| Formula | Case | Functional | Remark | Binding energy offset of the hafnium 4f7/2 photoemission peak from the substrate's own peak [eV] |
|---|---|---|---|---|
| bare monoclinic HfO2(001) | surface Hf atom (bonded to 6 O, and to Co of the adsorbate; 1.1 Å below the adsorbate-free surface's top heavy atom) beside intact adsorbed CoCp(CO)2, coverage 0.95 per nm² | HSE06 ΔSCF on r²SCAN+rVV10 geometries | its lab check passed, but had no case like this; the surface is metastable, as it has a lower form; a bond of the surface opens; less sure, as electrons probably drifted into a level that the hole pulls down; less sure for a transition metal in a compound | -0.32 |